hexagonal lanthanum(III) oxide in P-3m1, F-on-O substitution paired with an O vacancy, charge -3, spin 1, on the O site with 6 La at a mean 2.73 Å and the O site with 4 La at a mean 2.39 Å, about C1 symmetry, nucleus: O with 4 La at 2.36 to 2.45 Å, 5.97 Å from the atom with the most spin / DD-PBE0 on HSE06 geometries (remark: the ground state is unsure; the sign means little, as η is near 1) / eQV_zz/h at the ¹⁷O nucleus 0.38 MHz
reaction CO2* → CO* + O* on Ni-terminated δ-Ni2Si(100) (axes b < a < c) precovered with 5.7 CO per nm², A = 1.05 nm² / RPBE//rev-vdW-DF2 (remark: not checked against measurements) / ΔE_rxn (species adsorbed separately) -0.31 eV
TaC in Fm-3m, free-standing 1.11 nm thick (110) film, 7 atomic layers / DFT (r2SCAN) / separation of atomic planes 1 and 2 from the top after relaxation 1.437 angstrom / separation of atomic planes 2 and 3 from the top after relaxation 1.624 angstrom / separation of atomic planes 3 and 4 from the top after relaxation 1.589 angstrom
amorphous Al2O3 between W(110) electrodes with 6.2 more O per nm², Al atom (bonded to 4 O at 1.83 to 1.92 Å and 1 W at 3.22 Å; 2.0 Å from the defect's centre; 2.8 Å into the amorphous Al2O3 from the electrode's outer plane) at an O vacancy (1.4 Å outside the electrode's outer plane) in a stack / PBEsol ΔSCF on r²SCAN geometries (remark: atoms' shifts narrowly missed their lab check; one small model of the interface; the stack has a lower, rebuilt form; the shift's zero is unsure by a few tenths of an eV; the frozen core made Al's shifts 12% off in test molecules) / Al 2p core-level shift relative to the mean binding energy 3 to 5.5 Å from the metal in defect-free amorphous Al2O3 -0.81 eV / frozen-orbital (initial-state) contribution to the Al 2p BE shift relative to the mean line of defect-free amorphous Al2O3 at 3–5.5 Å from the metal -0.13 eV / Al 2p final-state shift relative to the mean line of defect-free amorphous Al2O3 between 3 and 5.5 Å from the metal -0.68 eV
amorphous indium gallium zinc oxide with an atomic ratio of In:Ga:Zn = 3:2:1, In atom (bonded to 6 O; 3.07 Å from the defect) at an O vacancy holding one H (charge -1; as H on metal; the missing O was bonded to 2 In and 1 Ga; nearest metals Ga at 1.7 Å, In at 1.8 Å, In at 2.2 Å, Ga at 3.1 Å and Ga at 3.4 Å) / DFT (r2SCAN) (remark: not checked against measurements; a learned potential made the glass; it may ionize in a larger cell; metals trap two of the electrons, and in HSE06 such forms are almost never as stable as charge +1; without the cell's charged background, about 0.2 eV higher per unit of positive charge; with the core hole its sign may differ) / ΔEB(In 1s, initial state) with respect to the pristine-film In average -0.19 eV / initial-state ΔBE(In 1s) vs. the same atom without the defect -0.22 eV
aqueous cleavage of the Ge-Ge bond of GeH-Ge at a corner of a ten-atom cage cut from germanium and capped with H, as on a (111) face (a cluster model of germanium) by F⁻, 3 additional explicit water molecules, 1 M etchant, direct pathway without adduct formation / ωB97M-V/SMD//B3LYP-D4 (remark: this method missed its lab check; ωB97M-V's barriers for Ge and SiGe are far above those from measured etch rates) / overall free-energy barrier ΔG‡ (25 °C, largest climb from the reactants or any earlier minimum) 160.2 kJ/mol / log10 of the per-bond transition state theory rate in s⁻¹ at 25 °C in 1 M etchant -15.3 / log10 of the dilute-limit bimolecular TST rate constant per bond in M⁻¹ s⁻¹ at 25 °C -15.3
bare GaN(10-10), ordered monolayer of the thiol C10H5F17S (R-SH → RS* + H*, R = 1H,1H,2H,2H-perfluorodecyl, H* on a surface anion), 2.03 molecules per nm², 1 per cell / BEEF-vdW on rev-vdW-DF2 geometries (remark: this kind of calculation missed its lab check; such changes were mostly too negative) / work function change upon coating (vacuum level shift, no band bending) 0.23 eV
Si–H bond scission by F⁻(aq) in the silicon model cluster Si(SiH3)3–H, no further explicit waters, etchant at 1 mol/L, associative path / ωB97M-V/SMD//B3LYP-D4 (remark: this method missed its lab check; rough, as its top isn't a saddle; with so few waters the barrier may be far off) / overall free-energy barrier ΔG‡ (25 °C, largest climb from the reactants or any earlier minimum) 96.6 kJ/mol / log10 of the per-bond transition state theory rate in s⁻¹ at 25 °C in 1 M etchant -4.1 / log10 of the dilute-limit bimolecular TST rate constant per bond in M⁻¹ s⁻¹ at 25 °C 0.3
gas-phase reaction [InMe2Cl]2 → 2 InMe2Cl / a collision-limit estimate on r²SCAN-D4//PBE0-D3(BJ) (remark: not checked against measurements) / upper bound on log10(k∞/s⁻¹) at 200 °C 3.7 / upper bound on log10(k∞/s⁻¹) at 300 °C 6.4 / upper bound on log10(k∞/s⁻¹) at 400 °C 8.2
Ru(0001), with a quarter layer of O in hcp hollows (2×2), band of the rock of CH3 bonded to N (mixed with the antisymmetric N-C stretch of CH3 bonded to N; the 3rd highest in wavenumber of 3 such; one mode per cell) at the reacting site after the step Hf(NMe2)4 → Hf(NMe2)3* + NMe2*, 1.0 nm² cell / r²SCAN+rVV10 (remark: not checked against measurements; the product may have lower forms) / infrared intensity I⊥ (per cell, field perpendicular to the surface plane) 0.0 km/mol
Rh(111) with no preadsorbed species, band of the Rh-C stretch of CH2 bonded to C and Rh (one mode per cell) at the reacting site after the step ZnEt2 → ZnEt* + Et*, simulation cell of 1.0 nm² / rev-vdW-DF2 (remark: such values missed their lab check in r2SCAN+rVV10; the product may have lower forms) / harmonic frequency 448 cm⁻¹
amorphous SiO2 with 1.4 free OH per nm², etch step (*O)3SiF + HF(g) + NH3(g) → (*O)2SiF2 + *OH + NH3(g) (HF breaking the Si-O back bond, with NH3 as the proton's relay), at the Si that starts bonded to F at 1.58, O at 1.62, O at 1.64 and O at 1.66 Å, whose 1.66 Å bond breaks, 1.45 nm² cell / r²SCAN+rVV10 (remark: one patch of a glass that a learned potential made; one site of one small amorphous model; the saddle covers only a later part of the step; the surface is metastable, as it has a lower form) / Si-F distance at the transition state (a bond that the reaction forms) 1.64 Å / N-H distance at the transition state (a bond that the reaction forms) 1.02 Å / O-H distance at the transition state (a bond that the reaction forms) 1.50 Å / scissile F–H bond length in the transition structure 2.29 angstrom / scissile N–H bond length in the transition structure 1.11 angstrom / scissile Si–O bond length in the transition structure 2.05 angstrom